AlZrN2 (space group No. 164) by PET-OMat-S (machine-learned potential) -> lowest Γ-point phonon frequency excluding acoustic modes (imaginary reported as negative) 146.1 cm^-1
VCl3, two-dimensional (2D) nanosheet by revTPSS (remark: not the ground state) -> largest atomic spin magnetic moment 1.798 Bohr magnetons
Ga3PAs2 (space group No. 156), uniaxially strained by -2% along [1-100] by DFT-PBEsol -> mean transverse strain ε_trans 0.457 %
ordered Ca0.5Sr0.5SnO3 (space group No. 123), under 4 GPa by rigid-ion Morse (force field) -> lowest Γ-point phonon frequency excluding acoustic modes (imaginary reported as negative) -169.0 cm^-1
LuTlS2 (space group No. 166), uniaxially strained by -1% along [0001] by DFT-PBEsol (remark: doubtful) -> computed band-gap energy 1.02 eV
Na (space group No. 229) by DFT-PBEsol -> B_0 8 GPa; vs experimental value: bulk modulus = 6.2 GPa (298 K, isothermal)
CaCdAsI (space group Pmm2), +3% uniaxial strain along [001], other dimensions held by HSE06@PBE -> computed band-gap energy 1.67 eV
ordered AlTe0.25Se0.25S0.5 (space group No. 156) by PBE+D3(BJ) -> D_calc 3.238 g/cm³, avg. NN distance r_NN 2.439 Å, lattice parameter along the a axis 3.724 Å, c lattice constant 16.16 Å, average distance from the Al site to its 4 nearest neighbors 2.473 Å
Ta2WNbS3Te3Se2 (space group No. 156), ε_biax = -1% in the (0001) plane by rVV10 -> electronic DOS in a window of about ±0.4 eV centered on the Fermi energy 0.650 states/eV per atom, energy relative to the unstrained structure 2.644 meV per atom, mean in-plane stress (negative in compression) -1.764 GPa
ordered Hf0.5Zr0.5GeO4 (space group No. 47) by DFT-PBE -> hole conductivity effective mass (directional harmonic mean) 2.189 m_e
RuCoHfSi2 (space group No. 67) by DFT-r2SCAN -> V/N 14.2 Å³ per atom
WMoP2Cl2 (space group P-6m2) by PBE+D3(BJ) -> V/N 17.0 Å³ per atom
PdAg2P2O7 (space group No. 15), ε_biax = -2% in the (010) plane by DFT-PBE -> longest O–neighbour distance in the first coordination sphere 1.622 Å, perpendicular strain ε_⊥ along the (010) normal 3.726 %
beta-LiAl (space group Fd-3m), +3% uniaxial strain along [001] by PET-OMAD-S (machine-learned potential) -> energy relative to the unstrained structure 1.719 meV per atom, axial stress under uniaxial loading (tensile positive) 1.131 GPa
ordered Si0.625Ge0.375 (space group No. 215), ε_biax = -3% in the (110) plane by PET-OMat-S (machine-learned potential) -> V/N 20.6 Å³ per atom
BaCaZr2O6 (space group P4/mmm), on the lattice of SrCaZr2O6 by DFT-PBEsol -> electron effective mass 0.47 m_e
Hf8O13 (space group No. 148), ε_biax = +1.6% in the (10-10) plane by DFT-PBE -> V/N 14.4 Å³ per atom
PbSi7C4Ge4 (space group No. 156), lattice parameters set to SnSi7C4Ge4 values by DFT-PBEsol -> avg. NN distance r_NN 2.092 Å, average distance from the Pb site to its 10 nearest neighbors 3.202 Å
ScLiSTe (space group No. 25), ε_biax = -3% in the (001) plane by DFT-PBEsol -> energy relative to the unstrained structure 16.21 meV per atom, mean in-plane stress (negative in compression) -3.902 GPa
Ni4CoLi3O8 (space group No. 12) by PBE+U -> largest atomic spin magnetic moment 1.710 Bohr magnetons
HfZr4Se10 (space group R-3m) by MACE-MPA-0 (machine-learned potential) (remark: without LO-TO splitting) -> maximum zone-center phonon frequency (no LO-TO splitting) 223 cm^-1
ordered Sn0.75Si0.25Se2 (space group No. 47) by DFT-PBE -> ΔE_f -0.09 eV per atom
CeOSe (space group No. 216), lattice parameters set to CeOS values by DFT (LDA) -> elastic tensor component C11 216.0 GPa, elastic tensor component C12 120.9 GPa, elastic tensor component C44 -166.1 GPa
In3Au3N2P2 (space group No. 99) by DFT-PBE -> V/N 20.2 Å³ per atom
CuLi2ClBr2 (space group No. 156) by DFT (LDA) -> V/N 17.5 Å³ per atom
VAgSrF6 (space group No. 163) by PBE+U -> ΔE_f -3.12 eV per atom
Ga2AlBAs4 (space group P3m1), -3% uniaxial strain along [1-100] by DFT-PBEsol -> energy relative to the unstrained structure 6.843 meV per atom, axial stress under uniaxial loading (tensile positive) -3.663 GPa
Ca2H3NO6 (space group No. 189) by DFT-r2SCAN -> D_calc 2.774 g/cm³, avg. NN distance r_NN 1.312 Å, lattice parameter along the a axis 6.324 Å, c lattice constant 3.338 Å, average distance from the Ca site to its 15 nearest neighbors 2.628 Å
Al2SeS (space group R3m) by DFT (LDA) -> electron effective mass 0.42 m_e
Nb3AlC2 (space group P63/mmc) by DFT-PBE (remark: doubtful: it includes the strain energy of another functional's geometry) -> ΔE_f -0.62 eV per atom
ordered Hf0.5Zr0.5NbN2 (space group No. 25), ε_biax = -2% in the (001) plane by optB88-vdW -> electronic DOS in a window of about ±0.2 eV centered on the Fermi energy 0.431 states/eV per atom
ordered In0.75Al0.25N (space group No. 12) by HSE06@PBE -> computed band-gap energy 1.30 eV